Computed values

With DFT-r2SCAN, we obtain for Pt2CuZn (Pmm2, orthorhombic) a formation enthalpy of -0.32 eV/atom.

Calculations on BaSn2Te3 (P-3m1, trigonal) with DFT-HSE06 (remark: doubtful: it includes the strain energy of another functional's geometry) yield a formation enthalpy of -0.81 eV/atom.

Calculations on Mo2Al3 (C2/m) with optB86b-vdW yield a formation enthalpy of -0.18 eV/atom.

With r²SCAN+SOC, we obtain for Ba2LaAu (P4/mmm, tetragonal) a formation enthalpy of -0.26 eV/atom.